Within transition-state theory on optB88-vdW//r2SCAN+rVV10, the reaction O-H* + Ru(PhEt)(Et-chd) → O-Ru(PhEt)(Et-chd·H)* (Ru(PhEt)(Et-chd) = (1-ethyl-1,4-cyclohexadiene)(ethylbenzene)ruthenium) at a full inhibitor layer of (dimethylamino)trimethylsilane (bound by SiMe3(NMe2) + H* → SiC3H9* + C2H7N; 0.7 per nm²) on SiOCH model surface of methylated a-SiO$_{2}$ (2.8 Si-CH$_{3}$/nm², 1.4 OH/nm²) (1.45 nm² cell, gas at 10 Pa) (remark: not checked against measurements; a spectator ligand has slipped on or left its metal; crowded by its periodic images; one patch of a glass that a learned potential made; the slab may have a lower form; with estimated vibrations) is found to have an Arrhenius activation energy referenced to the adsorbed state at 250 °C of 1.99 eV, a common logarithm of the forward reaction rate coefficient (per second, from the adsorbed state) at 250 °C of -6.5 and a log10(r$_{fwd}$ / s⁻¹) per site at 250 °C, reverse reaction neglected of -12.0.
the gas-phase reaction [GaF3]2 → 2 GaF3 was studied in a collision-limit estimate on ωB97M-V//PBE0-D3(BJ) (remark: not checked against measurements), where its log10 of the upper-bound first-order rate constant (s⁻¹) in the high-pressure limit at 200 °C equals -0.4, its log10 of the upper-bound first-order rate constant (s⁻¹) in the high-pressure limit at 300 °C equals 2.8 and its log10 of the upper-bound first-order rate constant (s⁻¹) in the high-pressure limit at 400 °C equals 5.1.
Within r2SCAN+rVV10, the reaction Al-O + HCl → Al-Cl + H-O of one molecule with one Al-O bond in amorphous Al2O3 (at one 1.77 Å bond picked for a low transition state, with the attacked Al bonded to 4 O, and the leaving O to 3 Al at angles of 91° and 138° to the bond) (remark: this method missed its lab check on reaction energies; a learned potential made the glass; other bonds change too; the search is unsure in glasses with a metal; the molecule falls apart with next to no barrier; the attacked bond doesn't fully break) is found to have a G(products) − G(reactants) at 25 °C with each gas at 1 bar of 0.40 eV, a G(products) − G(reactants) at 400 °C with each gas at 1 bar of 0.99 eV and a G(products) − G(reactants) at 900 °C with each gas at 1 bar of 1.74 eV.
Within r2SCAN+rVV10//rev-vdW-DF2, the cleavage of adsorbed SiN(C(CH$_{3}$)(NCH$_{3}$))(CH$_{3}$) into surface-bound N,N'-dimethylacetamidinate and Si* on the (111) face of copper (Me-amd: N,N'-dimethylacetamidinate) (remark: not checked against measurements) is found to have a ΔE$_{rxn}$ (species adsorbed separately) of 0.47 eV.